First-principles data

The Co$_\text{Al}$ defect in wurtzite AlN (charge -2, spin 1, about C1 symmetry, nucleus: N with 4 Al at 1.88 to 1.90 Å, 3.14 Å from the atom with the most spin) was studied in r2SCAN on HSE06 geometries, where its C$_Q$(¹⁴N) equals -0.07 MHz and its integrated spin magnetization in the atom's Voronoi volume equals 0.013 electrons.
Within r2SCAN on HSE06 geometries, C on B's site next to interstitial H in BN (space group F-43m) (charge -1, spin 1/2, about Cs symmetry, nucleus: N with 1 C at 1.44 Å and 3 B at 1.53 to 1.61 Å, 1.44 Å from the atom with the most spin, mean of 2 alike) (remark: this charge is never the stable one) is found to have a C$_Q$(¹⁴N) of 1.92 MHz and an integrated spin magnetization in the atom's Voronoi volume of 0.028 electrons.
The Pd$_\text{Si}$ defect in β-Si$_3$N$_4$ (space group P6$_3$/m) (charge -2, spin 1, about Cs symmetry, nucleus: N with 3 Si at 1.73 to 1.77 Å, 3.11 Å from the atom with the most spin) was studied in r2SCAN on HSE06 geometries, where its C$_Q$(¹⁴N) equals -2.25 MHz and its integrated spin magnetization in the atom's Voronoi volume equals 0.025 electrons.
Within r2SCAN on HSE06 geometries, the (Ba$_\text{Hf}$–N$_\text{O}$) defect complex in monoclinic HfO$_2$ (space group P2$_1$/c) (charge +2, spin 1/2, on the O site with 3 Hf at a mean 2.08 Å, about C1 symmetry, nucleus: N with 2 O at 1.34 to 1.36 Å, 2 Hf at 2.26 to 2.67 Å and 1 Ba at 2.85 Å, part of the defect and with the most spin) is found to have a C$_Q$(¹⁴N) of 5.21 MHz and an integrated spin magnetization in the atom's Voronoi volume of 0.605 electrons.